[r2SCAN+DMFT on the frontier bands at 600 K, paramagnetic] VO2(M1) [P21/c], bands: r2scan, kelvin: 600: gap of the paramagnet by DMFT on the frontier bands = 1.3 eV, lasting local moment by DMFT on the frontier bands = 1 μB; vs expt.: VO2 (P21/c): band gap 0.6 eV (298 K)
[r2SCAN+DMFT on the frontier bands at 600 K, paramagnetic] MoSbO4 [Pna21], bands: r2scan, kelvin: 600: gap of the paramagnet by DMFT on the frontier bands = 0.0 eV, lasting local moment by DMFT on the frontier bands = 0.90 μB